Computed values

crystal, symmetry, theory, formation energy [eV/atom]
Na2TiPoO6, R-3, DFT-r2SCAN, -1.87
scandium nickel arsenide (ScNiAs), P63/mmc, DFT-r2SCAN, -1.06
molybdenum phosphide (MoP6), Cmmm, DFT-r2SCAN, -0.23
Li3SbS3, R3c, DFT-PBE, -0.96